Within r²SCAN, CsClF (space group I4/mmm) (remark: without LO-TO splitting) is found to have a highest phonon wavenumber at q = 0 (without LO–TO splitting) of 411 cm⁻¹.
Within HISS, ZrTi3S8 (space group R-3m) (at 6 GPa) is found to have a theoretical E_gap of 0.39 eV.
Within DD-r2SCANH, In₄AlGaN₆ (space group Pm) (uniaxial strain ε = +2% along [100]) is found to have a theoretical E_gap of 1.35 eV.
Mg₂Hf₂AsP₃ (space group Pm) (external pressure of 3 GPa) was studied in optB86b-vdW, where its DOS within ~0.2 eV of EF equals 0.174 states/eV per atom.
Ti6PdIn (space group Pm-3) was studied in PET-MAD-S 1.6 (machine-learned potential), where its polycrystalline shear modulus in the Voigt-Reuss-Hill approximation equals 56.56 GPa, its Hill-averaged Young's modulus equals 145.9 GPa, its elastic tensor component C11 equals 203.0 GPa, its elastic tensor component C12 equals 72.06 GPa, its elastic tensor component C44 equals 51.28 GPa and its ν_VRH equals 0.290.
Within PET-OMat-S (machine-learned potential), SrPbCu₂As₂ (space group P-3m1) is found to have an elastic tensor component C44 of 30.27 GPa, a ν_VRH of 0.267, a longitudinal wave velocity of the polycrystalline aggregate of 3.852 km s⁻¹, a vt (polycrystal) of 2.171 km s⁻¹ and a Debye temperature (elastic) of 255.4 K.
Within rev-vdW-DF2, Mg₂Ga₂Se₃Te₂ (space group P-3m1) is found to have an electron effective mass m* of 0.26 m_e.
Fe₂Pd₃Zn (space group P4/mmm) was studied in SevenNet-l3i5 (machine-learned potential) (remark: without LO-TO splitting), where its highest phonon wavenumber at q = 0 (without LO–TO splitting) equals 346 cm⁻¹.
AlB₄N₅ (space group I-4) (external pressure of 8 GPa) was studied in r²SCAN, where its lowest ω_opt(Γ) (< 0 if imaginary) equals 471.3 cm⁻¹, its mean phonon thermal conductivity κph at a temperature of 300 K equals 206.4 W/m·K, its 300 K lattice thermal conductivity (LTC) transverse to the c axis equals 207.1 W/m·K, its κL,c(300 K) equals 204.9 W/m·K and its orientation-averaged phonon thermal conductivity at 300 K for isotopically pure material equals 224.4 W/m·K.
LaNiB₂ (space group Amm2) was studied in HSE06, where its DOS within ~0.4 eV of EF equals 0.376 states/eV per atom, its polycrystalline shear modulus in the Voigt-Reuss-Hill approximation equals 52.73 GPa, its Hill-averaged Young's modulus equals 137.9 GPa, its maximum zone-centre vibrational frequency of the computational cell equals 1030 cm⁻¹, its ν_VRH equals 0.307 and its longitudinal wave velocity of the polycrystalline aggregate equals 5.650 km s⁻¹.
Within HISS, Cd₆HfO₈ (space group Fm-3m) (using the Ca₆HfO₈ cell parameters) is found to have a theoretical minimum direct band gap of 2.312 eV.
Within r2SCAN+rVV10, NbNi₅ (space group Cmmm) (remark: doubtful: the average over energy may be far from the value at the Fermi level itself, and can even change the other way) is found to have a DOS within ~0.2 eV of EF of 0.827 states/eV per atom.